{"formula": "Au", "sg": "Fm-3m, no. 225", "case": "Cr solute atom at an Au lattice site, coherent TB on (111),", "xc": "r2SCAN", "remark": "this method missed its lab check", "change in fault energy per 1% of sites, estimated for a dilute random solid solution [mJ/m²]": 0.7}
{"formula": "Ru", "sg": "P6_3/mmc, no. 194", "case": "Li solute atom at an Ru lattice site near the I2 SF on (0001)", "xc": "r2SCAN", "remark": "this method missed its lab check; the reference site may not be converged", "change in fault energy per 1% of sites, estimated for a dilute random solid solution [mJ/m²]": -18.8}
{"formula": "Pt", "sg": "Fm-3m, no. 225", "case": "Cr_Pt at the ISF on the (111) plane", "xc": "r2SCAN", "remark": "this method missed its lab check", "change in fault energy per 1% of sites, estimated for a dilute random solid solution [mJ/m²]": -2.7}
{"formula": "Ir", "sg": "Fm-3m, no. 225", "case": "Cd solute atom at an Ir lattice site, coherent TB on (111),", "xc": "r2SCAN", "remark": "this method missed its lab check", "change in fault energy per 1% of sites, estimated for a dilute random solid solution [mJ/m²]": -5.9}
{"formula": "Cu", "sg": "Fm-3m, no. 225", "case": "Pt_Cu at the ISF on the (111) plane", "xc": "r2SCAN", "remark": "this method missed its lab check", "change in fault energy per 1% of sites, estimated for a dilute random solid solution [mJ/m²]": 0.3}
{"formula": "Al", "sg": "Fm-3m", "case": "Nb on Al's site at the intrinsic stacking fault on (111)", "xc": "r2SCAN (VASP)", "remark": "this method missed its lab check; the reference site may not be converged; no larger than its uncertainty", "change in fault energy per 1% of sites, estimated for a dilute random solid solution [mJ/m²]": -8.4}
{"formula": "silver", "sg": "Fm-3m, No. 225", "case": "Ag-site Be at the (111) ISF", "xc": "r2SCAN (VASP)", "remark": "this method missed its lab check; no larger than its uncertainty", "change in fault energy per 1% of sites, estimated for a dilute random solid solution [mJ/m²]": -0.2}